Tb2Pd2In [P4/mbm]; r2SCAN; atomic volume: 22.0 Å³ per atom
Sr2NdCu2NbO8 [I4/mcm, No. 140]; r²SCAN+U; Sr-site Vzz: 1.56 ×10²¹ V/m²; asymmetry parameter η of the Sr EFG tensor: 0.31; absolute value of the nuclear quadrupole coupling constant of strontium: 11.5 MHz; highest-frequency Sr NQR line: 1.91 MHz; Cu-site Vzz: -12.5 ×10²¹ V/m²; asymmetry parameter η of the Cu EFG tensor: 0.00